Calculated properties

1. bare W(110) surface, surface W atom (bonded to 10 W, and to C of the adsorbate; level with the adsorbate-free surface's top heavy atom; one of 2 alike) beside the adsorbed product of the step Ru(dmbd)(CO)3 → Ru(dmbd)(CO)2* + CO* (dmbd = 2,3-dimethylbutadiene), θ = 0.88 nm⁻²: r²SCAN on r²SCAN+rVV10 geometries (remark: the product may have lower forms) Bader effective charge of tungsten in the ground state 0.26 e, final-state Bader charge of W, including the core-hole charge -0.35 e, highest minus lowest initial-state W 4f7/2 core-level shift (CLS) among like atoms 0.34 eV
2. single gas-phase pair of neutral Ar and K atoms, lowest electronic state obtained, classical binary collision, repulsive part of the potential only, energy in the centre-of-mass frame: scalar-relativistic CCSD(T) (remark: not checked against measurements) σMT(E = 100 eV) 3.83 Å², σMT(E = 300 eV) 2.08 Å², σMT(E = 1000 eV) 0.919 Å², σMT(E = 3000 eV) 0.395 Å²
3. silicon monovacancy on the mixed calcium–silicon termination of CrB-type CaSi(001), bulk-terminated surface: RPBE + transition-state theory with r²SCAN vibrations (remark: the same calculation in r2SCAN missed its lab check on pure metals' adatoms; may not be converged with the cell's size; this ideal face wouldn't be stable in equilibrium) log10 of the defect diffusion coefficient in cm²/s at 300 °C perpendicular to [100] -14.3
4. GeSi3 (space group P-4m2), interstitial Ag, an ordered alloy, with the pure elements as reservoirs: r²SCAN with HSE06 band edges (remark: a lower state may be missing; not checked against measurements) defect formation energy at mid-gap 2.32 eV, equilibrium charge state for a mid-gap Fermi level 1 e
5. interstitial H in amorphous In-Zn oxide (In:Zn = 5:1), 174-atom sample no. 1, Fermi level at the conduction band minimum, against ½H2: DFT (r2SCAN) (remark: a learned potential made the glass; not checked against measurements) formation energy E^f[X^q] of the lowest-energy site, q = +1 -1.68 eV, defect formation energy at the lowest-energy site (q = -1, only the hydride counted for q = -1) 1.03 eV
6. the reaction Si2H6* → 2 SiH3* on Mo(110) precovered with 5.3 Cl per nm², 1.12 nm² cell: rev-vdW-DF2 (remark: this method missed its lab check on clean surfaces' barriers; the layer rearranges into a higher form than its reference, and a lower one may exist) reverse activation energy relative to the separately adsorbed products 1.08 eV, apparent activation barrier, referenced to the gas-phase reactant -2.21 eV
7. unsaturated bond on a Si atom bonded to three N atoms, close to the interface of Si₃N₄ on the polar faces of Al₀.₂₅Ga₀.₇₅N, 5.1 Å into the amorphous Si3N4 from interface 2, the N face, (000-1), of Al0.25Ga0.75N against Si3N4, total charge 0, reaction: Si• + HF → Si-F + H: LC-ωPBE (remark: one path at one site in one model; not checked against measurements) final-state energy relative to the isolated neutral dangling bond and gas-phase HF -0.51 eV, asymptotic reaction energy (separated reactants to separated products) -0.72 eV
8. an isolated pair of neutral He and Tc atoms, lowest electronic state found, the interaction energy over the bare nuclei's repulsion: scalar-relativistic r²SCAN (remark: not checked against measurements) ratio of the interatomic potential to the unscreened nuclear Coulomb repulsion at 0.07 Å 0.574, ratio of the interatomic potential to the unscreened nuclear Coulomb repulsion at 0.1 Å 0.478, ratio of the interatomic potential to the unscreened nuclear Coulomb repulsion at 0.125 Å 0.414, ratio of the interatomic potential to the unscreened nuclear Coulomb repulsion at 0.15 Å 0.359, ratio of the interatomic potential to the unscreened nuclear Coulomb repulsion at 0.2 Å 0.280, ratio of the interatomic potential to the unscreened nuclear Coulomb repulsion at 0.25 Å 0.227
9. AuCd-type MoPt: RPBE + Boltzmann transport (remark: the same calculation in r2SCAN missed its lab check) phonon-limited electrical resistivity along a at 295 K 20.4 micro-ohm cm, electron-phonon resistivity at 295 K along [010] 18.3 micro-ohm cm, phonon-limited electrical resistivity along c at 295 K 40.6 micro-ohm cm, direction-averaged phonon-limited resistivity at 295 K 23.4 micro-ohm cm
10. polar orthorhombic (Pca21) Hf0.5Zr0.5O2 with Al on 6.25% of the cation sites, Ge on 3.12% of the cation sites and compensating vacancies on 1.56% of the O sites, stress-free, one quasi-random Zr15Hf14Al2GeO63 cell, uniform polarization reversal through the tetragonal structure: r²SCAN+rVV10 (remark: the tetragonal structure is distorted) average relative displacement of anions and cations on polarization reversal 0.412 angstrom, average dynamical charge per anion along the switching path -1.95 e
11. first intermediate in the aqueous cleavage of the Si-H bond of Si(NH2)3-H (a cluster model of hydrogen-rich nitride or polysilazane) by water, 3 further explicit waters, in pure water, associative path; at this point: adduct: ωB97M-V/SMD//B3LYP-D4 Si-H Wiberg bond order (bond to the leaving group) 0.82, net atomic charge of the silicon centre from intrinsic atomic orbitals 1.52 e, leaving H atom charge (IAO) -0.25 e, WBI of the newly formed Si–O bond 0.58
12. organosilicate glass (SiCOH) with one methyl group to each Si (modelled as Si22C22O33H66), one H2O molecule, at one cell's lowest site, centred 2.04 Å from the nearest atom of the undisturbed glass, closest contact H to O 1.90 Å: rev-vdW-DF2 on r²SCAN+rVV10 geometries (remark: not checked against measurements; the glass is a bond-switching model) incorporation energy E_inc (free-gas reference, negative means bound) -0.48 eV